Relaxed structures from a DFT study of these cases, among others:
- the reaction O(surface) + 2 HF(g) → 2 F(surface) + H2O(g) on initially bare anatase TiO2(101), after replacing 0.9 O per nm² by 2 F each
- the reaction O(surface) + F2(g) → 2 F(surface) + 1/2 O2(g) on initially bare anatase TiO2(101), after replacing 0.9 O per nm² by 2 F each
- the reaction O(surface) + 2 HF(g) → 2 F(surface) + H2O(g) on initially bare anatase TiO2(101), after replacing 1.7 O per nm² by 2 F each
- the reaction O(surface) + F2(g) → 2 F(surface) + 1/2 O2(g) on initially bare anatase TiO2(101), after replacing 1.7 O per nm² by 2 F each
- the removal of one surface atom as TiF4(g) on initially bare anatase TiO2(101), after replacing 1.7 O per nm² by 2 F each
- the reaction O(surface) + 2 HF(g) → 2 F(surface) + H2O(g) on initially bare anatase TiO2(101), after replacing 2.6 O per nm² by 2 F each
- the reaction O(surface) + F2(g) → 2 F(surface) + 1/2 O2(g) on initially bare anatase TiO2(101), after replacing 2.6 O per nm² by 2 F each
- the removal of one surface atom as TiF4(g) on initially bare anatase TiO2(101), after replacing 2.6 O per nm² by 2 F each

They can include metastable forms and reference structures, such as a clean host or a free molecule. Learned potentials proposed many of the starting structures, and made any amorphous part.

The surface at one coverage (F2O95Ti48), relaxed in r2SCAN+rVV10 with the first 36 atoms held:
145
Lattice="11.3252 0 0 0 10.2475 0 0 0 32" pbc="T T F"
O 3.773 1.525 2
O 7.548 1.525 2
O 11.323 1.525 2
O 1.885 6.649 2
O 5.661 6.649 2
O 9.436 6.649 2
O 1.886 3.627 2.66
O 5.661 3.627 2.66
O 9.436 3.627 2.66
O 3.773 8.751 2.66
O 7.548 8.751 2.66
O 11.323 8.751 2.66
Ti 3.774 3.12 2.878
Ti 7.549 3.12 2.878
Ti 11.324 3.12 2.878
Ti 1.886 8.243 2.878
Ti 5.661 8.243 2.878
Ti 9.436 8.243 2.878
Ti 3.773 0.345 3.408
Ti 7.548 0.345 3.408
Ti 11.323 0.345 3.408
O 3.773 5.083 3.402
O 7.548 5.083 3.402
O 11.323 5.083 3.402
Ti 1.885 5.469 3.408
Ti 5.66 5.469 3.408
Ti 9.435 5.469 3.408
O 1.886 10.207 3.402
O 5.661 10.207 3.402
O 9.436 10.207 3.402
O 3.773 2.171 4.378
O 7.549 2.171 4.378
O 11.324 2.171 4.378
O 1.886 7.295 4.378
O 5.661 7.295 4.378
O 9.436 7.295 4.378
O 5.659 5.041 5.45
O 9.438 5.041 5.45
O 3.774 10.169 5.45
O 7.548 10.168 5.446
O 11.323 10.169 5.45
O 1.886 5.036 5.464
Ti 3.775 1.668 6.32
Ti 7.549 1.669 6.321
Ti 11.322 1.668 6.32
Ti 1.886 6.772 6.306
Ti 5.661 6.791 6.321
Ti 9.437 6.791 6.321
O 1.886 2.069 6.386
O 5.66 2.069 6.383
O 9.437 2.069 6.383
O 0.002 7.187 6.384
O 3.77 7.187 6.384
O 7.549 7.19 6.38
O -0.001 3.563 6.94
O 3.773 3.563 6.94
O 7.549 3.565 6.934
O 1.886 8.689 6.918
O 5.659 8.688 6.921
O 9.438 8.688 6.921
Ti 1.886 3.925 7.037
Ti 5.661 3.95 6.993
Ti 9.436 3.95 6.993
Ti 0.005 9.067 6.988
Ti 3.767 9.068 6.988
Ti 7.548 9.07 6.983
O 0.009 0.611 7.847
O 3.763 0.611 7.847
O 7.549 0.606 7.839
O 5.662 5.731 7.844
O 9.436 5.731 7.844
O 1.886 5.728 7.854
O 0 8.657 8.946
O 3.772 8.657 8.946
O 7.548 8.653 8.946
O 1.886 3.521 9.007
O 5.653 3.53 8.959
O 9.444 3.53 8.959
Ti 3.781 0.194 9.802
Ti 7.549 0.189 9.803
Ti 11.316 0.194 9.802
Ti 1.886 5.291 9.764
Ti 5.661 5.314 9.812
Ti 9.437 5.314 9.812
O 1.886 0.579 9.912
O 5.66 0.578 9.866
O 9.438 0.578 9.866
O 0.004 5.69 9.87
O 3.768 5.69 9.87
O 7.549 5.691 9.873
O 7.549 2.074 10.397
O 1.886 7.199 10.4
O 5.66 7.193 10.406
O 9.437 7.193 10.406
O 3.775 2.062 10.461
O 11.322 2.062 10.46
Ti 5.664 2.474 10.487
Ti 9.433 2.474 10.487
Ti 0.009 7.585 10.467
Ti 3.763 7.585 10.467
Ti 7.549 7.593 10.472
Ti 1.886 2.405 10.629
O 3.778 9.34 11.334
O 7.548 9.345 11.335
O 11.32 9.34 11.334
O 5.652 4.23 11.353
O 9.445 4.23 11.353
O 1.886 4.262 11.387
O 5.715 1.992 12.423
O 9.382 1.992 12.423
O 3.775 7.104 12.41
O 7.548 7.098 12.418
O 11.322 7.104 12.41
O 1.886 2.048 12.543
Ti 1.886 3.86 13.245
Ti 3.81 8.953 13.348
Ti 11.287 8.953 13.348
Ti 5.658 3.819 13.395
Ti 9.439 3.819 13.395
O 0.005 4.2 13.417
O 3.767 4.2 13.416
O 7.549 4.202 13.397
Ti 7.549 8.918 13.386
O 5.674 9.312 13.361
O 9.423 9.312 13.361
O 1.886 9.381 13.387
Ti 5.683 1.044 13.922
Ti 9.414 1.044 13.922
Ti 0.004 6.183 13.929
Ti 3.768 6.183 13.929
Ti 7.549 6.154 13.923
O 3.817 0.551 14.058
O 11.28 0.551 14.058
O 1.886 5.686 14.114
O 5.659 5.657 14.14
O 9.438 5.657 14.14
O 7.549 0.504 14.168
Ti 1.886 0.861 14.201
O 5.662 2.636 14.799
O 9.435 2.636 14.799
O 3.783 7.79 14.773
O 7.549 7.753 14.797
O 11.314 7.79 14.773
F 1.886 2.773 14.869
F 1.886 0.456 15.919

The surface at one coverage (F4O94Ti48), relaxed in r2SCAN+rVV10 with the first 36 atoms held:
146
Lattice="11.3252 0 0 0 10.2475 0 0 0 32" pbc="T T F"
O 3.773 1.525 2
O 7.548 1.525 2
O 11.323 1.525 2
O 1.885 6.649 2
O 5.661 6.649 2
O 9.436 6.649 2
O 1.886 3.627 2.66
O 5.661 3.627 2.66
O 9.436 3.627 2.66
O 3.773 8.751 2.66
O 7.548 8.751 2.66
O 11.323 8.751 2.66
Ti 3.774 3.12 2.878
Ti 7.549 3.12 2.878
Ti 11.324 3.12 2.878
Ti 1.886 8.243 2.878
Ti 5.661 8.243 2.878
Ti 9.436 8.243 2.878
Ti 3.773 0.345 3.408
Ti 7.548 0.345 3.408
Ti 11.323 0.345 3.408
O 3.773 5.083 3.402
O 7.548 5.083 3.402
O 11.323 5.083 3.402
Ti 1.885 5.469 3.408
Ti 5.66 5.469 3.408
Ti 9.435 5.469 3.408
O 1.886 10.207 3.402
O 5.661 10.207 3.402
O 9.436 10.207 3.402
O 3.773 2.171 4.378
O 7.549 2.171 4.378
O 11.324 2.171 4.378
O 1.886 7.295 4.378
O 5.661 7.295 4.378
O 9.436 7.295 4.378
O 9.434 5.043 5.447
O 0.001 10.167 5.447
O 1.887 5.045 5.45
O 5.662 5.04 5.464
O 3.772 10.164 5.464
O 7.548 10.168 5.45
Ti 3.771 1.649 6.302
Ti 7.55 1.67 6.319
Ti 11.324 1.671 6.32
Ti 1.885 6.794 6.319
Ti 5.663 6.773 6.302
Ti 9.436 6.795 6.32
O 1.89 2.066 6.385
O 5.658 2.067 6.388
O 9.435 2.069 6.38
O -0.001 7.193 6.38
O 3.777 7.19 6.388
O 7.545 7.19 6.385
O 0 3.565 6.928
O 3.774 3.565 6.93
O 7.546 3.564 6.934
O 1.888 8.687 6.934
O 5.661 8.688 6.93
O 9.435 8.689 6.928
Ti 1.893 3.946 6.992
Ti 5.653 3.92 7.04
Ti 9.435 3.949 6.988
Ti 3.781 9.044 7.04
Ti -0.001 9.073 6.988
Ti 7.542 9.07 6.992
O 7.538 0.615 7.846
O 11.321 0.61 7.838
O 1.897 5.739 7.846
O 9.438 5.734 7.838
O 3.786 0.614 7.854
O 5.649 5.738 7.854
O 1.895 3.543 8.95
O 5.658 3.535 8.997
O 9.429 3.539 8.951
O 0.006 8.663 8.951
O 3.777 8.659 8.997
O 7.54 8.666 8.95
Ti -0.001 0.203 9.804
Ti 3.767 0.188 9.751
Ti 7.554 0.209 9.802
Ti 1.881 5.332 9.802
Ti 5.668 5.311 9.751
Ti 9.436 5.327 9.804
O 1.892 0.586 9.859
O 5.655 0.585 9.91
O 9.434 0.584 9.867
O 0.001 5.707 9.868
O 3.78 5.709 9.911
O 7.543 5.71 9.859
O 3.771 2.081 10.445
O 7.548 2.072 10.448
O 11.323 2.084 10.387
O 1.887 7.196 10.448
O 5.663 7.205 10.445
O 9.437 7.208 10.387
Ti 1.892 2.477 10.476
Ti 9.436 2.484 10.481
Ti 7.543 7.601 10.476
Ti 11.323 7.608 10.481
Ti 5.647 2.411 10.624
Ti 3.787 7.535 10.624
O 1.892 4.239 11.337
O 9.424 4.244 11.339
O 0.012 9.368 11.339
O 7.543 9.362 11.337
O 5.671 4.274 11.368
O 3.764 9.397 11.368
O 1.828 2.013 12.41
O 9.485 2.01 12.42
O 7.607 7.137 12.41
O 11.275 7.134 12.42
O 5.659 2.078 12.531
O 3.775 7.202 12.531
Ti 5.698 3.898 13.214
Ti 3.737 9.022 13.214
Ti 1.853 3.866 13.35
Ti 7.582 8.989 13.35
Ti 9.434 3.829 13.39
O 7.552 4.215 13.394
O 11.311 4.221 13.364
O 3.783 4.284 13.407
Ti 0.001 8.953 13.39
O 1.882 9.339 13.394
O 9.45 9.345 13.364
O 5.652 9.408 13.406
Ti 1.865 1.095 13.93
Ti 9.453 1.065 13.923
Ti 7.57 6.219 13.93
Ti 11.307 6.188 13.923
O 3.732 0.613 14.037
O 5.703 5.736 14.037
O 7.586 0.581 14.056
O 1.849 5.705 14.056
O 0 0.539 14.163
Ti 5.641 0.901 14.213
O 9.435 5.662 14.163
Ti 3.793 6.024 14.213
O 1.878 2.699 14.772
O 9.438 2.661 14.796
F 5.658 2.819 14.845
O 7.557 7.822 14.772
O 11.322 7.784 14.796
F 3.777 7.943 14.845
F 5.65 0.505 15.928
F 3.785 5.628 15.928

The surface at one coverage (F6O93Ti48), relaxed in r2SCAN+rVV10 with the first 36 atoms held:
147
Lattice="11.3252 0 0 0 10.2475 0 0 0 32" pbc="T T F"
O 3.773 1.525 2
O 7.548 1.525 2
O 11.323 1.525 2
O 1.885 6.649 2
O 5.661 6.649 2
O 9.436 6.649 2
O 1.886 3.627 2.66
O 5.661 3.627 2.66
O 9.436 3.627 2.66
O 3.773 8.751 2.66
O 7.548 8.751 2.66
O 11.323 8.751 2.66
Ti 3.774 3.12 2.878
Ti 7.549 3.12 2.878
Ti 11.324 3.12 2.878
Ti 1.886 8.243 2.878
Ti 5.661 8.243 2.878
Ti 9.436 8.243 2.878
Ti 3.773 0.345 3.408
Ti 7.548 0.345 3.408
Ti 11.323 0.345 3.408
O 3.773 5.083 3.402
O 7.548 5.083 3.402
O 11.323 5.083 3.402
Ti 1.885 5.469 3.408
Ti 5.66 5.469 3.408
Ti 9.435 5.469 3.408
O 1.886 10.207 3.402
O 5.661 10.207 3.402
O 9.436 10.207 3.402
O 3.773 2.171 4.378
O 7.549 2.171 4.378
O 11.324 2.171 4.378
O 1.886 7.295 4.378
O 5.661 7.295 4.378
O 9.436 7.295 4.378
O 5.66 5.047 5.448
O 9.437 5.047 5.448
O 7.548 10.166 5.448
O 1.886 5.044 5.463
O -0.001 10.163 5.465
O 3.773 10.163 5.465
Ti 3.775 1.651 6.3
Ti 7.549 1.673 6.32
Ti 11.322 1.651 6.3
Ti 1.886 6.775 6.297
Ti 5.663 6.797 6.318
Ti 9.435 6.797 6.318
O 1.886 2.064 6.389
O 5.657 2.066 6.382
O 9.44 2.066 6.382
O 0.002 7.193 6.388
O 3.77 7.193 6.388
O 7.549 7.195 6.38
O 0 3.565 6.924
O 3.772 3.565 6.924
O 7.549 3.565 6.923
O 1.886 8.688 6.943
O 5.659 8.688 6.94
O 9.438 8.688 6.94
Ti 1.886 3.915 7.041
Ti 5.653 3.946 6.988
Ti 9.443 3.946 6.988
Ti 0.006 9.046 7.045
Ti 3.765 9.046 7.045
Ti 7.548 9.076 6.992
O 7.549 0.614 7.838
O 5.651 5.741 7.841
O 9.446 5.741 7.841
O 0.01 0.619 7.853
O 3.762 0.619 7.853
O 1.886 5.747 7.854
O 5.653 3.55 8.944
O 9.444 3.55 8.944
O 1.886 3.55 8.987
O 0.004 8.668 9.001
O 3.768 8.668 9.001
O 7.549 8.671 8.956
Ti 1.886 5.333 9.74
Ti 3.779 0.201 9.751
Ti 7.549 0.216 9.806
Ti 11.319 0.201 9.751
Ti 5.666 5.343 9.795
Ti 9.432 5.343 9.795
O 1.886 0.589 9.906
O 5.655 0.591 9.862
O 9.443 0.591 9.862
O 0.005 5.727 9.901
O 3.767 5.727 9.901
O 7.549 5.722 9.862
O -0.001 2.09 10.431
O 3.773 2.09 10.431
O 7.549 2.093 10.38
O 5.662 7.209 10.433
O 9.436 7.209 10.433
Ti 5.653 2.486 10.47
Ti 9.445 2.486 10.47
O 1.886 7.21 10.483
Ti 7.549 7.621 10.487
Ti 1.886 2.416 10.614
Ti 0.005 7.552 10.632
Ti 3.767 7.552 10.632
O 1.886 4.281 11.348
O 5.65 4.25 11.327
O 9.447 4.25 11.327
O 7.549 9.389 11.344
O 0.002 9.42 11.372
O 3.77 9.42 11.371
O 5.711 2.029 12.408
O 9.386 2.029 12.408
O 7.549 7.167 12.42
O 1.886 2.102 12.518
O 3.816 7.233 12.528
O 11.281 7.232 12.528
Ti 1.886 3.929 13.183
Ti 3.807 9.054 13.218
Ti 11.29 9.054 13.218
Ti 5.688 3.871 13.346
Ti 9.409 3.871 13.346
O 7.549 4.236 13.341
O 0.001 4.29 13.396
O 3.772 4.29 13.396
Ti 7.549 8.982 13.394
O 1.886 9.427 13.429
O 5.665 9.368 13.398
O 9.433 9.368 13.398
Ti 5.677 1.111 13.931
Ti 9.421 1.111 13.931
O 1.886 5.796 13.921
Ti 7.549 6.217 13.918
O 3.808 0.637 14.034
O 11.289 0.637 14.034
O 5.692 5.71 14.068
O 9.405 5.71 14.068
O 7.549 0.569 14.157
Ti 1.886 0.935 14.225
Ti 0.005 6.055 14.206
Ti 3.768 6.055 14.207
O 5.671 2.717 14.772
O 9.427 2.717 14.772
F 1.886 2.858 14.823
O 7.549 7.809 14.796
F 0.001 7.964 14.844
F 3.772 7.964 14.844
F 1.886 0.547 15.937
F 0.055 5.647 15.913
F 3.717 5.647 15.913

The surface at one coverage (F8O92Ti48), relaxed in r2SCAN+rVV10 with the first 36 atoms held:
148
Lattice="11.3252 0 0 0 10.2475 0 0 0 32" pbc="T T F"
O 3.773 1.525 2
O 7.548 1.525 2
O 11.323 1.525 2
O 1.885 6.649 2
O 5.661 6.649 2
O 9.436 6.649 2
O 1.886 3.627 2.66
O 5.661 3.627 2.66
O 9.436 3.627 2.66
O 3.773 8.751 2.66
O 7.548 8.751 2.66
O 11.323 8.751 2.66
Ti 3.774 3.12 2.878
Ti 7.549 3.12 2.878
Ti 11.324 3.12 2.878
Ti 1.886 8.243 2.878
Ti 5.661 8.243 2.878
Ti 9.436 8.243 2.878
Ti 3.773 0.345 3.408
Ti 7.548 0.345 3.408
Ti 11.323 0.345 3.408
O 3.773 5.083 3.402
O 7.548 5.083 3.402
O 11.323 5.083 3.402
Ti 1.885 5.469 3.408
Ti 5.66 5.469 3.408
Ti 9.435 5.469 3.408
O 1.886 10.207 3.402
O 5.661 10.207 3.402
O 9.436 10.207 3.402
O 3.773 2.171 4.378
O 7.549 2.171 4.378
O 11.324 2.171 4.378
O 1.886 7.295 4.378
O 5.661 7.295 4.378
O 9.436 7.295 4.378
O 5.662 5.046 5.449
O 7.547 10.17 5.449
O 1.884 5.044 5.464
O 9.437 5.042 5.462
O 0 10.167 5.464
O 3.773 10.165 5.462
Ti 0 1.653 6.296
Ti 3.776 1.656 6.299
Ti 7.547 1.675 6.318
Ti 1.886 6.778 6.296
Ti 5.663 6.799 6.318
Ti 9.434 6.779 6.299
O 1.886 2.067 6.389
O 5.658 2.069 6.382
O 9.44 2.07 6.385
O 3.77 7.194 6.385
O 7.551 7.193 6.382
O 11.324 7.191 6.389
O 0 3.565 6.938
O 3.772 3.566 6.93
O 7.549 3.565 6.935
O 1.884 8.689 6.938
O 5.661 8.688 6.935
O 9.437 8.69 6.93
Ti 1.886 3.918 7.046
Ti 5.654 3.949 6.993
Ti 9.444 3.923 7.04
Ti 3.765 9.047 7.04
Ti 11.323 9.042 7.047
Ti 7.555 9.073 6.993
O 3.763 0.622 7.847
O 7.56 0.622 7.84
O 5.649 5.746 7.841
O 9.447 5.745 7.848
O 11.323 0.628 7.853
O 1.886 5.752 7.853
O 5.66 3.559 8.95
O 7.549 8.682 8.95
O 1.883 3.559 8.991
O 9.442 3.554 8.995
O 0.001 8.683 8.991
O 3.768 8.677 8.995
Ti 0.002 0.222 9.739
Ti 3.778 0.215 9.744
Ti 1.883 5.346 9.739
Ti 9.432 5.339 9.744
Ti 7.543 0.232 9.797
Ti 5.667 5.356 9.797
O 1.886 0.609 9.895
O 5.657 0.606 9.856
O 9.444 0.607 9.903
O 3.766 5.731 9.903
O 7.553 5.73 9.856
O 11.324 5.732 9.895
O 3.775 2.103 10.416
O 7.549 2.094 10.423
O 5.661 7.218 10.423
O 9.435 7.227 10.417
O 0.001 2.095 10.468
Ti 5.653 2.5 10.478
O 1.884 7.219 10.468
Ti 7.557 7.623 10.478
Ti 1.892 2.433 10.623
Ti 9.446 2.436 10.621
Ti 3.764 7.56 10.62
Ti 11.318 7.557 10.624
O 5.666 4.272 11.331
O 7.544 9.396 11.331
O 1.869 4.304 11.352
O 9.446 4.309 11.361
O 0.016 9.427 11.351
O 3.764 9.433 11.361
O 5.662 2.062 12.409
O 7.547 7.186 12.409
O 1.93 2.133 12.516
O 9.4 2.122 12.52
O 3.81 7.246 12.52
O 11.28 7.256 12.516
Ti 9.409 3.932 13.206
Ti 1.884 3.96 13.188
Ti 0.001 9.084 13.188
Ti 3.801 9.056 13.205
Ti 5.689 3.899 13.353
O 3.771 4.317 13.395
O 7.557 4.257 13.377
O 11.317 4.306 13.424
Ti 7.521 9.023 13.353
O 1.893 9.43 13.424
O 5.653 9.38 13.377
O 9.439 9.441 13.395
O 0.005 0.695 13.923
Ti 5.661 1.138 13.927
O 1.88 5.819 13.923
Ti 7.549 6.262 13.927
O 3.803 0.639 14.045
O 9.407 5.763 14.045
O 7.518 0.616 14.065
O 5.692 5.74 14.065
Ti 1.9 0.963 14.221
Ti 9.449 0.95 14.214
Ti 3.762 6.074 14.215
Ti 11.311 6.087 14.22
O 5.666 2.74 14.773
F 1.891 2.878 14.822
F 9.433 2.854 14.841
O 7.544 7.864 14.773
F 3.777 7.978 14.841
F 11.319 8.002 14.822
F 9.496 0.531 15.916
F 1.841 0.566 15.925
F 0.043 5.69 15.925
F 3.714 5.654 15.916

The surface at one coverage (F12O90Ti48), relaxed in r2SCAN+rVV10 with the first 36 atoms held:
150
Lattice="11.3252 0 0 0 10.2475 0 0 0 32" pbc="T T F"
O 3.773 1.525 2
O 7.548 1.525 2
O 11.323 1.525 2
O 1.885 6.649 2
O 5.661 6.649 2
O 9.436 6.649 2
O 1.886 3.627 2.66
O 5.661 3.627 2.66
O 9.436 3.627 2.66
O 3.773 8.751 2.66
O 7.548 8.751 2.66
O 11.323 8.751 2.66
Ti 3.774 3.12 2.878
Ti 7.549 3.12 2.878
Ti 11.324 3.12 2.878
Ti 1.886 8.243 2.878
Ti 5.661 8.243 2.878
Ti 9.436 8.243 2.878
Ti 3.773 0.345 3.408
Ti 7.548 0.345 3.408
Ti 11.323 0.345 3.408
O 3.773 5.083 3.402
O 7.548 5.083 3.402
O 11.323 5.083 3.402
Ti 1.885 5.469 3.408
Ti 5.66 5.469 3.408
Ti 9.435 5.469 3.408
O 1.886 10.207 3.402
O 5.661 10.207 3.402
O 9.436 10.207 3.402
O 3.773 2.171 4.378
O 7.549 2.171 4.378
O 11.324 2.171 4.378
O 1.886 7.295 4.378
O 5.661 7.295 4.378
O 9.436 7.295 4.378
O 1.886 5.044 5.463
O 5.661 5.044 5.463
O 9.436 5.044 5.463
O 3.773 10.168 5.463
O 7.548 10.168 5.463
O 11.324 10.168 5.463
Ti -0.001 1.658 6.295
Ti 3.774 1.658 6.295
Ti 7.549 1.658 6.295
Ti 1.886 6.782 6.295
Ti 5.661 6.781 6.295
Ti 9.436 6.782 6.295
O 1.886 2.069 6.387
O 5.661 2.069 6.387
O 9.436 2.069 6.387
O 3.774 7.193 6.387
O 7.549 7.193 6.387
O 11.324 7.193 6.387
O 3.774 3.565 6.939
O 7.549 3.565 6.939
O 11.324 3.565 6.939
O 1.886 8.688 6.939
O 5.661 8.689 6.939
O 9.436 8.688 6.939
Ti 1.885 3.921 7.046
Ti 5.66 3.92 7.047
Ti 9.436 3.92 7.046
Ti 3.773 9.044 7.047
Ti 7.548 9.044 7.046
Ti 11.323 9.044 7.047
O 3.774 0.632 7.848
O 7.549 0.632 7.848
O 11.324 0.632 7.848
O 1.886 5.756 7.848
O 5.661 5.756 7.848
O 9.436 5.756 7.848
O 1.886 3.572 8.992
O 5.661 3.572 8.991
O 9.436 3.572 8.991
O 3.774 8.696 8.991
O 7.549 8.696 8.991
O 11.324 8.696 8.991
Ti -0.001 0.244 9.736
Ti 3.774 0.244 9.736
Ti 7.549 0.244 9.736
Ti 1.887 5.367 9.736
Ti 5.662 5.368 9.736
Ti 9.437 5.367 9.736
O 1.886 0.625 9.891
O 5.661 0.625 9.891
O 9.436 0.625 9.891
O 3.774 5.749 9.891
O 7.549 5.749 9.891
O 11.324 5.749 9.891
O 3.774 2.112 10.445
O 7.549 2.112 10.445
O 11.324 2.111 10.445
O 1.886 7.235 10.445
O 5.661 7.235 10.445
O 9.436 7.235 10.445
Ti 1.886 2.454 10.619
Ti 5.661 2.454 10.62
Ti 9.436 2.454 10.62
Ti 3.773 7.578 10.62
Ti 7.549 7.578 10.62
Ti 11.324 7.578 10.62
O 1.886 4.332 11.348
O 5.661 4.332 11.348
O 9.436 4.332 11.348
O 3.774 9.456 11.348
O 7.549 9.456 11.348
O 11.324 9.456 11.348
O 1.886 2.167 12.508
O 5.661 2.167 12.508
O 9.436 2.167 12.508
O 3.774 7.291 12.508
O 7.549 7.291 12.508
O 11.324 7.291 12.508
Ti 1.886 3.984 13.185
Ti 5.661 3.984 13.185
Ti 9.436 3.984 13.185
Ti 3.774 9.108 13.185
Ti 7.549 9.108 13.185
Ti 11.324 9.108 13.185
O 3.774 4.329 13.415
O 7.549 4.329 13.414
O 11.324 4.329 13.415
O 1.886 9.453 13.414
O 5.661 9.453 13.415
O 9.436 9.452 13.415
O 3.774 0.714 13.93
O 7.549 0.714 13.93
O 11.324 0.714 13.93
O 1.886 5.837 13.93
O 5.661 5.837 13.93
O 9.436 5.837 13.93
Ti 1.887 0.998 14.213
Ti 5.662 0.998 14.214
Ti 9.437 0.998 14.214
Ti -0.001 6.122 14.214
Ti 3.774 6.122 14.213
Ti 7.549 6.122 14.214
F 1.886 2.903 14.82
F 5.661 2.903 14.82
F 9.436 2.903 14.82
F -0.001 8.027 14.82
F 3.774 8.027 14.82
F 7.549 8.026 14.82
F 1.886 0.581 15.909
F 5.661 0.581 15.909
F 9.436 0.581 15.909
F 3.774 5.705 15.909
F 7.549 5.705 15.909
F 11.324 5.705 15.909

The surface at one coverage (F18O87Ti48), relaxed in r2SCAN+rVV10 with the first 36 atoms held:
153
Lattice="11.3252 0 0 0 10.2475 0 0 0 32" pbc="T T F"
O 3.773 1.525 2
O 7.548 1.525 2
O 11.323 1.525 2
O 1.885 6.649 2
O 5.661 6.649 2
O 9.436 6.649 2
O 1.886 3.627 2.66
O 5.661 3.627 2.66
O 9.436 3.627 2.66
O 3.773 8.751 2.66
O 7.548 8.751 2.66
O 11.323 8.751 2.66
Ti 3.774 3.12 2.878
Ti 7.549 3.12 2.878
Ti 11.324 3.12 2.878
Ti 1.886 8.243 2.878
Ti 5.661 8.243 2.878
Ti 9.436 8.243 2.878
Ti 3.773 0.345 3.408
Ti 7.548 0.345 3.408
Ti 11.323 0.345 3.408
O 3.773 5.083 3.402
O 7.548 5.083 3.402
O 11.323 5.083 3.402
Ti 1.885 5.469 3.408
Ti 5.66 5.469 3.408
Ti 9.435 5.469 3.408
O 1.886 10.207 3.402
O 5.661 10.207 3.402
O 9.436 10.207 3.402
O 3.773 2.171 4.378
O 7.549 2.171 4.378
O 11.324 2.171 4.378
O 1.886 7.295 4.378
O 5.661 7.295 4.378
O 9.436 7.295 4.378
O 1.885 5.046 5.45
O 5.663 5.044 5.458
O 9.435 5.044 5.458
O 0 10.166 5.463
O 3.772 10.165 5.461
O 7.548 10.167 5.468
Ti 0.001 1.656 6.314
Ti 3.767 1.672 6.3
Ti 7.55 1.658 6.296
Ti 1.882 6.777 6.318
Ti 5.661 6.796 6.293
Ti 9.443 6.793 6.294
O 1.887 2.06 6.386
O 5.664 2.074 6.379
O 9.431 2.073 6.38
O 3.776 7.199 6.385
O 7.549 7.2 6.385
O 11.322 7.196 6.39
O 3.775 3.565 6.924
O 7.548 3.566 6.945
O 11.322 3.567 6.923
O 1.887 8.692 6.947
O 5.662 8.688 6.944
O 9.435 8.689 6.942
Ti 1.882 3.941 7.025
Ti 5.663 3.925 7.021
Ti 9.437 3.925 7.025
Ti 7.551 9.047 7.05
Ti -0.001 9.065 7.04
Ti 3.771 9.056 7.021
O 3.8 0.63 7.845
O 1.89 5.737 7.839
O 5.668 5.753 7.839
O 9.425 5.752 7.839
O 7.548 0.634 7.854
O 11.297 0.628 7.852
O 1.883 3.529 8.951
O 5.646 3.568 8.988
O 9.454 3.566 8.987
O 3.773 8.691 8.992
O 7.55 8.697 9.001
O 11.323 8.687 8.986
Ti 7.547 0.248 9.74
Ti 3.72 0.279 9.741
Ti 5.668 5.38 9.72
Ti 9.449 5.378 9.724
Ti 0.035 0.234 9.801
O 1.886 0.601 9.816
Ti 1.878 5.318 9.819
O 5.658 0.633 9.898
O 9.434 0.623 9.908
O 11.317 5.746 9.873
O 3.783 5.755 9.877
O 7.549 5.758 9.877
O 7.549 2.119 10.433
O 5.669 7.24 10.434
O 9.43 7.24 10.429
O 0.003 2.107 10.471
O 3.765 2.111 10.468
O 1.889 7.222 10.482
Ti 3.77 7.59 10.535
Ti 5.658 2.449 10.571
Ti 9.444 2.449 10.576
Ti 1.878 2.588 10.609
Ti 0.006 7.611 10.57
Ti 7.554 7.575 10.618
O 1.888 4.258 11.289
O 5.702 4.343 11.344
O 9.387 4.338 11.341
O 0.032 9.422 11.359
O 7.531 9.449 11.363
O 3.751 9.453 11.358
F 1.88 1.766 12.387
O 5.694 2.169 12.508
O 9.42 2.164 12.51
O 11.239 7.231 12.469
O 3.86 7.266 12.488
O 7.551 7.274 12.542
Ti 5.742 3.937 13.142
Ti 9.428 3.941 13.147
F 11.259 4.337 13.224
F 3.828 4.38 13.212
Ti 3.739 9.14 13.178
Ti 7.543 9.114 13.189
Ti 0.007 9.031 13.319
O 7.556 4.349 13.422
O 9.428 9.463 13.417
O 1.897 9.388 13.473
O 5.655 9.443 13.459
F 1.897 6.132 13.656
O 3.765 0.7 13.932
O 7.541 0.722 13.947
O 0.011 0.682 13.982
O 5.629 5.805 14.037
Ti 3.838 6.176 14.021
O 9.459 5.788 14.071
Ti 11.317 6.287 14.12
Ti 5.659 0.988 14.235
Ti 9.447 0.989 14.223
Ti 1.873 1.047 14.274
Ti 7.607 6.149 14.258
F 1.886 2.87 14.747
F 5.561 2.921 14.801
F 9.51 2.909 14.81
F 3.805 7.9 14.84
O 11.293 7.904 14.817
F 7.572 8.025 14.851
F 0.575 5.216 15.61
F 3.252 5.315 15.602
F 1.924 0.51 15.93
F 5.663 0.606 15.935
F 9.399 0.588 15.92
F 7.506 5.715 15.947
Ti 1.907 4.017 16.598
F 3.308 3.022 16.931
F 0.588 2.963 17.041
F 1.933 5.108 17.951
